compound; symmetry; case; functional; remark; result
Sc-Pd-Al compound Sc₃Pd₁₂Al; #123; -; r2SCAN; -; DOS near EF (about ±0.4 eV) 0.641 states/eV per atom
Y4SiPTe2; P2/m; -; PBEsol; -; DOS near EF (about ±0.4 eV) 0.283 states/eV per atom
lanthanum iron palladium oxide (La₂FePdO₆); #148; -; r2SCAN+rVV10; not the ground state; "DOS near EF (about ±0.4 eV) 0.179 states/eV per atom; spin polarisation near the Fermi level -96.44 %; maximum spin magnetic moment on a single atom 3.707 Bohr magnetons"
barium zinc phosphide (BaZn₃P₃); #223; -; LDA; -; DOS near EF (about ±0.4 eV) 0.180 states/eV per atom
Co-Pt-Ni-Al compound Co₂PtNi₂Al₅; #99; -; r2SCAN-L; -; DOS near EF (about ±0.4 eV) 0.473 states/eV per atom
Ba-In-Al-Ga compound Ba₂In₅AlGa₂; #115; -; r2SCAN; -; "DOS near EF (about ±0.4 eV) 0.273 states/eV per atom; alloy formation enthalpy from the P4̄m2 parent compounds Ba₂In₅Al₃ and Ba₂In₅Ga₃ -1.851 meV/atom"
CoPdGe₂Si₂; #160; point defect In_Si (4-fold site), 1 in 8; SG4; -; DOS near EF (about ±0.4 eV) 0.345 states/eV per atom
yttrium copper oxide (YCu₆O₈); #225; point defect Vac_Y⁰, 60-atom cell; HSE06; doubtful: a missing or small moment may come from starting with too little spin, or none; DOS near EF (about ±0.4 eV) 0.353 states/eV per atom
yttrium zinc antimonide (Y₂ZnSb₄); #115; -; HISS; -; DOS near EF (about ±0.4 eV) 0.223 states/eV per atom
Ba-Pd-Zn compound Ba₃Pd₂Zn₄; #12; point defect Ni_Zn (next to 1 Pd and 2 Zn), 1 in 12; BLYP; -; DOS near EF (about ±0.4 eV) 0.573 states/eV per atom
zirconium tungsten carbide (Zr₃W₃C₅); #8; point defect Hf_Zr (site 1 of 2), 11.1% Hf; r2SCAN; -; DOS near EF (about ±0.4 eV) 0.354 states/eV per atom
zinc lead titanium nitride (ZnPbTi₄N₂); #187; point defect Vac_Ti⁰ (site 1 of 2), 32-atom cell; optB88-vdW; -; DOS near EF (about ±0.4 eV) 0.622 states/eV per atom
Sc₄CNSeS; #10; -; r2SCAN; -; "DOS near EF (about ±0.4 eV) 0.269 states/eV per atom; alloy formation enthalpy from the P2/m parent compounds Sc₄CNSe₂ and Sc₄CNS₂ 9.156 meV/atom"
lanthanum gold aluminum germanide (La₂Au₃Al₄Ge); #115; point defect Vac_Al⁰ (site 2 of 3), 30-atom cell; BEEF-vdW; -; DOS near EF (about ±0.4 eV) 0.498 states/eV per atom
iron cobalt nickel boride (Fe₃Co₄NiB₄); #35; point defect Ni_Co⁰ (next to 4 B, 3 Co, 5 Fe and 3 Ni), 36-atom cell; r2SCAN; -; "DOS near EF (about ±0.4 eV) 0.548 states/eV per atom; spin polarisation near the Fermi level -53.63 %; net spin magnetization integrated over the cell 37.3 Bohr magnetons; maximum spin magnetic moment on a single atom 2.591 Bohr magnetons"
Ta9MoNb2C6; P3m1; far pair; BEEF-vdW; -; DOS near EF (about ±0.4 eV) 0.341 states/eV per atom